Task: estimate the optB88-vdW on rev-vdW-DF2 geometries result for an ordered monolayer of the aminosilane C16H21NSi (O-H* + R-SiMe2(NMe2) → O-SiMe2R* + HNMe2, R = biphenyl-4-yl) on hydroxylated α-Al2O3(0001), with 15.3 bridging OH per nm² (3.41 molecules per nm², 2 per cell) (remark: not checked against measurements; includes a rearrangement of the surface).
Answer: reaction energy per molecule (from the uncoated surface and the gas, negative if favourable) -0.24 eV